Calculated properties

LiRhP₂O₇ (space group P2₁) by DFT (r2SCAN) => formation energy -2.06 eV/atom